First-principles data

Calculations on orthorhombic K2MnTe2 [Ibam] with r2SCAN+SOC yield a local orbital moment on Mn for spin quantisation along the a axis of 0.034 μB and a μ_orb of Mn (spins ∥ b) of 0.034 μB.
With r2SCAN+SOC, we obtain for monoclinic NaMn(SO4)2 [C2/m] a m_orb(Mn) for M ∥ [−0.24 0.20 1] of -0.020 μB and a m_orb(Mn) for M ∥ [0.01 1 −0.11] of -0.019 μB.
Calculations on CrNi2Pt9 [P4/mmm] with r2SCAN+SOC yield a local orbital moment on Ni for spin quantisation along the c axis of 0.017 μB, a Cr orbital moment for magnetization along [110] of 0.108 μB and a Ni orbital moment for magnetization along [110] of 0.014 μB.
Calculations on VCoNiIr [Pmmm] with r2SCAN+SOC yield a local orbital moment on Ir for spin quantisation along the c axis of 0.048 μB.
Calculations on orthorhombic SrFeO3 [C222_1] with r2SCAN+SOC yield a μ_orb of Fe (spins ∥ b) of 0.011 μB and a local orbital moment on Fe for spin quantisation along the c axis of 0.012 μB.
Calculations on LaFe5P3 [Cmcm] with r2SCAN+SOC yield a local orbital moment on La for spin quantisation along the a axis of -0.018 μB and a local orbital moment on La for spin quantisation along the c axis of -0.013 μB.
Calculations on L10 MnAl with r2SCAN+SOC yield a local orbital moment on Mn for spin quantisation along the c axis of 0.016 μB and a local orbital moment on Mn for spin quantisation along the a axis of 0.012 μB.
Calculations on YFe2Si3 [Cmcm] with r2SCAN+SOC yield a local orbital moment on Fe for spin quantisation along the a axis of 0.039 μB and a μ_orb of Fe (spins ∥ b) of 0.037 μB.
With r2SCAN+SOC, we obtain for tetragonal La2Co3NiP4 [P-4m2] a local orbital moment on La for spin quantisation along the c axis of -0.005 μB and a local orbital moment on La for spin quantisation along the a axis of -0.004 μB.
Calculations on tetragonal V2MnFeIr2Al2 [P-4m2] with r2SCAN+SOC yield a local orbital moment on Fe for spin quantisation along the c axis of 0.016 μB and a local orbital moment on Fe for spin quantisation along the a axis of 0.020 μB.
With r2SCAN+SOC, we obtain for tetragonal K2MnBr5 [I4mm] a local orbital moment on Mn for spin quantisation along the a axis of 0.030 μB.
Calculations on MgMnTe2 [R3m] with r2SCAN+SOC yield a μ_orb of Mn (spins ∥ b) of 0.025 μB and a Mn orbital moment for magnetization along [421] of 0.025 μB.
With r2SCAN+SOC, we obtain for monoclinic Fe2Ni3Pt [C2/m] a μ_orb of Pt (spins ∥ b) of 0.093 μB and a m_orb(Pt) for M ∥ [0.31 0 1] of 0.085 μB.
With r2SCAN+SOC, we obtain for VCo2Al3 [P4/mmm] a local orbital moment on Co for spin quantisation along the c axis of 0.024 μB and a local orbital moment on Co for spin quantisation along the a axis of 0.033 μB.
Calculations on tetragonal BaMoCoP2 [I-4m2] with r2SCAN+SOC yield a local orbital moment on Co for spin quantisation along the c axis of 0.043 μB.
Calculations on tetragonal Sc2Ni9Cu [P4/mmm] with r2SCAN+SOC yield a local orbital moment on Sc for spin quantisation along the c axis of -0.001 μB and a local orbital moment on Sc for spin quantisation along the a axis of -0.002 μB.
With r2SCAN+SOC, we obtain for MnIrCuGa [F-43m] a Mn orbital moment for magnetization along [1 −1 1] of 0.033 μB, an Ir orbital moment for magnetization along [1 −1 1] of -0.016 μB, a Ga orbital moment for magnetization along [1 −1 1] of 0.000 μB, a Mn orbital moment for magnetization along [110] of 0.048 μB and a Ga orbital moment for magnetization along [110] of -0.008 μB.
With r2SCAN+SOC, we obtain for CuCoOS [P21/m] a m_orb(Cu) for M ∥ [0.43 0 1] of 0.059 μB, a m_orb(Co) for M ∥ [0.43 0 1] of 0.094 μB, a m_orb(O) for M ∥ [0.43 0 1] of -0.002 μB and a m_orb(S) for M ∥ [0.43 0 1] of 0.002 μB.
Calculations on trigonal NbWFe4 [P-3m1] with r2SCAN+SOC yield a local orbital moment on Nb for spin quantisation along the a axis of -0.014 μB and a local orbital moment on W for spin quantisation along the a axis of -0.081 μB.
Calculations on tetragonal FeNiIr4Ga2 [P4/mmm] with r2SCAN+SOC yield a local orbital moment on Fe for spin quantisation along the c axis of 0.087 μB, a local orbital moment on Ni for spin quantisation along the c axis of -0.005 μB, a local orbital moment on Ir for spin quantisation along the c axis of 0.075 μB, a local orbital moment on Fe for spin quantisation along the a axis of 0.072 μB, a local orbital moment on Ni for spin quantisation along the a axis of -0.003 μB and a local orbital moment on Ir for spin quantisation along the a axis of 0.073 μB.
With r2SCAN+SOC, we obtain for orthorhombic TiZnAl [Imma] a m_orb(Ti) for M ∥ [0 1 −0.57] of -0.016 μB and a local orbital moment on Ti for spin quantisation along the a axis of -0.011 μB.
With r2SCAN+SOC, we obtain for L10 FePd [P4/mmm] a local orbital moment on Fe for spin quantisation along the c axis of 0.064 μB, a local orbital moment on Pd for spin quantisation along the c axis of 0.032 μB, a local orbital moment on Fe for spin quantisation along the a axis of 0.056 μB and a local orbital moment on Pd for spin quantisation along the a axis of 0.034 μB.
With r2SCAN+SOC, we obtain for trigonal Cu2FeGaO4 [P-3m1] a m_orb(Fe) for M ∥ [−0.13 −0.25 1] of 0.024 μB and a local orbital moment on Fe for spin quantisation along the a axis of 0.017 μB.
With r2SCAN+SOC, we obtain for tetragonal WMnRh6 [P4/mmm] a local orbital moment on Mn for spin quantisation along the c axis of 0.035 μB and a local orbital moment on Mn for spin quantisation along the a axis of 0.029 μB.
Calculations on tetragonal Ca2MnO4 [I4_1/acd] with r2SCAN+SOC yield a local orbital moment on Mn for spin quantisation along the c axis of -0.015 μB and a local orbital moment on Mn for spin quantisation along the a axis of -0.014 μB.
Calculations on orthorhombic W2FeB2 [Immm] with r2SCAN+SOC yield a m_orb(W) for M ∥ [0 −0.06 1] of -0.007 μB and a m_orb(Fe) for M ∥ [0 −0.06 1] of 0.101 μB.
With r2SCAN+SOC, we obtain for hexagonal Ti2MnCo3 [P6_3/mmc] a local orbital moment on Ti for spin quantisation along the c axis of -0.036 μB, a local orbital moment on Mn for spin quantisation along the c axis of 0.014 μB, a local orbital moment on Ti for spin quantisation along the a axis of -0.033 μB and a local orbital moment on Mn for spin quantisation along the a axis of 0.017 μB.
With r2SCAN+SOC, we obtain for orthorhombic CrB [Pnma] a m_orb(Cr) for M ∥ [−0.61 1 0] of -0.010 μB.
Calculations on monoclinic CrNb2S6 [C2/m] with r2SCAN+SOC yield a m_orb(Cr) for M ∥ [0.90 0 1] of -0.017 μB, a m_orb(Nb) for M ∥ [0.90 0 1] of -0.005 μB, a m_orb(Cr) for M ∥ [−0.12 0 1] of -0.011 μB and a m_orb(Nb) for M ∥ [−0.12 0 1] of -0.005 μB.
With r2SCAN+SOC, we obtain for cubic MnTi4Se8 [F-43m] a local orbital moment on Mn for spin quantisation along the a axis of 0.014 μB and a μ_orb of Mn (spins ∥ b) of 0.013 μB.
With r2SCAN+SOC, we obtain for NaMnCl3 [R-3] a local orbital moment on Mn for spin quantisation along the c axis of 0.004 μB and a local orbital moment on Mn for spin quantisation along the a axis of 0.004 μB.
With r2SCAN+SOC, we obtain for tetragonal Zr4CoGe [P4/mcc] a local orbital moment on Co for spin quantisation along the c axis of 0.033 μB.